DFT results

Calculations on CH<sub>3</sub>C(O)OOH + SiF<sub>2</sub>(OH)(SiH<sub>3</sub>) → CH<sub>3</sub>COOH + SiF<sub>2</sub>(OH)(OSiH<sub>3</sub>) (in water) (1 mol dm⁻³ in pure water, undissociated forms, no explicit solvent) with ωB97M-V/C-PCM//B3LYP-D4 (remark: checked against only a few measurements) yield a Gibbs energy of reaction at 25 °C of -542.1 kJ/mol. Calculations on the aqueous reaction CH3C(O)OOH + H16Si10 (SMILES [SiH2]1[SiH]2[SiH2][SiH]3[SiH2][SiH]1[SiH2][SiH]([SiH2]2)[SiH2]3) → CH3COOH + H16OSi10 (SMILES O[Si]12[SiH2][SiH]3[SiH2][SiH]([SiH2][SiH]([SiH2]3)[SiH2]1)[SiH2]2) (1 mol dm⁻³ in pure water, undissociated forms, no explicit solvent) with PBE0-D3(BJ)/SMD//B3LYP-D4 (remark: checked against only a few measurements) yield a Gibbs energy of reaction at 25 °C of -390.1 kJ/mol. Calculations on the aqueous reaction Si(NH2)3(NHSiF3) + H3PO4 → SiF3(NH2) + Si(NH2)3(OP(O)(OH)2) (undissociated molecules at 1 mol/L in pure water, no explicit solvent) with ωB97M-V/SMD//B3LYP-D4 (remark: checked against only a few measurements) yield a Gibbs energy of reaction at 25 °C of -73.4 kJ/mol and an electronic energy of reaction of -79.3 kJ/mol. With r2SCAN-D4/SMD//B3LYP-D4, we obtain for the aqueous reaction HF + SiH(OH)(GeH3)2 → SiF(OH)(GeH3)2 + H2 (undissociated molecules at 1 mol/L in pure water, no explicit solvent) (remark: checked against only a few measurements; the continuum hydrates HF too weakly) a Gibbs energy of reaction at 25 °C of -114.3 kJ/mol. With r2SCAN-D4/SMD//B3LYP-D4, we obtain for the aqueous reaction Si(NH2)2(NHSiH3)2 + H3PO4 → NH3 + Si(NH2)(NHSiH3)2(OP(O)(OH)2) (undissociated molecules at 1 mol/L in pure water, no explicit solvent) (remark: checked against only a few measurements) a Gibbs energy of reaction at 25 °C of -75.0 kJ/mol. With ωB97M-V/SMD//B3LYP-D4, we obtain for the aqueous reaction HOOCCOOH + Sn(OH)3(OIn(OH)2(H2O)) → Sn(OH)3(OC(O)(C(O)(OH))) + In(OH)3(H2O) (1 mol dm⁻³ in pure water, undissociated forms, no explicit solvent) (remark: checked against only a few measurements) a Gibbs energy of reaction at 25 °C of -3.9 kJ/mol and an electronic energy of reaction of 12.0 kJ/mol. Calculations on the aqueous reaction HCl + In(OH)2(NH2)(H2O) → NH3 + InCl(OH)2(H2O) (undissociated molecules at 1 mol/L in pure water, no explicit solvent) with ωB97M-V/C-PCM//B3LYP-D4 (remark: checked against only a few measurements) yield a Gibbs energy of reaction at 25 °C of -53.3 kJ/mol. Calculations on the reaction Si(NH<sub>2</sub>)(NHSiH<sub>3</sub>)<sub>3</sub> + H<sub>2</sub>SO<sub>4</sub> → NH<sub>3</sub> + Si(NHSiH<sub>3</sub>)<sub>3</sub>(OS(O)<sub>2</sub>(OH)) in water (1 mol dm⁻³ in pure water, undissociated forms, no explicit solvent) with r2SCAN-D4/SMD//B3LYP-D4 (remark: checked against only a few measurements) yield a Gibbs energy of reaction at 25 °C of -78.1 kJ/mol. With ωB97M-V/SMD//B3LYP-D4, we obtain for HF + Si(OH)(CH<sub>2</sub>SiH<sub>3</sub>)<sub>3</sub> → SiH<sub>3</sub>(CH<sub>3</sub>) + SiF(OH)(CH<sub>2</sub>SiH<sub>3</sub>)<sub>2</sub> (in water) (1 mol dm⁻³ in pure water, undissociated forms, no explicit solvent) (remark: checked against only a few measurements; the continuum hydrates HF too weakly) a Gibbs energy of reaction at 25 °C of -137.7 kJ/mol and an electronic energy of reaction of -129.4 kJ/mol. Calculations on the aqueous reaction HF + Si(NH2)(NHSiH3)3 → SiF(NHSiH3)3 + NH3 (undissociated molecules at 1 mol/L in pure water, no explicit solvent) with r2SCAN-D4/SMD//B3LYP-D4 (remark: checked against only a few measurements; the continuum hydrates HF too weakly) yield a Gibbs energy of reaction at 25 °C of -94.6 kJ/mol. With DLPNO-CCSD(T)/CBS//B3LYP-D4 plus ωB97M-V/SMD solvation, we obtain for HCl + Zr(OH)<sub>3</sub>(NH<sub>2</sub>) → NH<sub>3</sub> + ZrCl(OH)<sub>3</sub> (in water) (1 mol dm⁻³ in pure water, undissociated forms, no explicit solvent) (remark: checked against only a few measurements) a Gibbs energy of reaction at 25 °C of -89.4 kJ/mol. With PBE0-D3(BJ)/SMD//B3LYP-D4, we obtain for H<sub>2</sub>O<sub>2</sub> + Ti(OH)<sub>3</sub>(NH<sub>2</sub>) → NH<sub>3</sub> + Ti(OH)<sub>3</sub>(OOH) (in water) (1 mol dm⁻³ in pure water, undissociated forms, no explicit solvent) (remark: checked against only a few measurements) a Gibbs energy of reaction at 25 °C of -13.8 kJ/mol. Calculations on the formation of Ga(OH)<sub>2</sub>(OOH)(H<sub>2</sub>O) and Ga(OH)<sub>2</sub>(NH<sub>2</sub>)(H<sub>2</sub>O) from H<sub>2</sub>O<sub>2</sub> and Ga(OH)<sub>2</sub>(NHGa(OH)<sub>2</sub>(H<sub>2</sub>O))(H<sub>2</sub>O) in aqueous solution (1 mol dm⁻³ in pure water, undissociated forms, no explicit solvent) with r2SCAN-D4/SMD//B3LYP-D4 (remark: checked against only a few measurements) yield a Gibbs energy of reaction at 25 °C of 0.4 kJ/mol. With r2SCAN-D4/SMD//B3LYP-D4, we obtain for the aqueous-phase reaction of SiF(OSiH<sub>3</sub>)<sub>3</sub> with H<sub>3</sub>PO<sub>4</sub> to form SiF(OSiH<sub>3</sub>)<sub>2</sub>(OP(O)(OH)<sub>2</sub>) and SiH<sub>3</sub>(OH) (1 mol dm⁻³ in pure water, undissociated forms, no explicit solvent) (remark: checked against only a few measurements) a Gibbs energy of reaction at 25 °C of 16.6 kJ/mol. Calculations on the aqueous reaction H11N5Si3 (SMILES N[Si]1(N)N[SiH2]N[SiH2]N1) + H3PO4 → Si(NH2)2(OP(O)(OH)2)(NHSiH2NHSiH2NH2) (1 mol dm⁻³ in pure water, undissociated forms, no explicit solvent) with PBE0-D3(BJ)/SMD//B3LYP-D4 (remark: checked against only a few measurements) yield a Gibbs energy of reaction at 25 °C of -72.6 kJ/mol. Calculations on H<sub>2</sub>O<sub>2</sub> + SiH(GeH<sub>3</sub>)(SiH<sub>3</sub>)<sub>2</sub> → H<sub>2</sub>O + SiH(SiH<sub>3</sub>)<sub>2</sub>(OGeH<sub>3</sub>) (in water) (1 mol dm⁻³ in pure water, undissociated forms, no explicit solvent) with PBE0-D3(BJ)/SMD//B3LYP-D4 (remark: checked against only a few measurements) yield a Gibbs energy of reaction at 25 °C of -382.7 kJ/mol.